First-principles data

We ran DFT-r2SCAN on potassium indium tungstate (KInW<sub>2</sub>O<sub>8</sub>) [P-3m1] and found that its shear modulus G is 18 GPa and its E is 47 GPa.

We ran r2SCAN+rVV10 on Cu<sub>2</sub>ZnNiTe<sub>4</sub> [I-42m] and found that its shear modulus G is 11 GPa and its E is 31 GPa.